C2H4 on the (110) surface of molybdenum precovered with 8.0 oxygen atoms per nm² (1.12 nm² surface supercell) was studied in rev-vdW-DF2, where its shortest bond from adsorbate C to surface Mo equals 2.20 Å, its longest C-H bond length within the adsorbate equals 1.12 Å and its C-C bond length within the adsorbate equals 1.50 Å.